Computed values

TASK run on As3 Br1 Hg2 in C2/c, (1 1 0) slab, 12.1 Å film finished: theoretical bandgap energy = 1.59 eV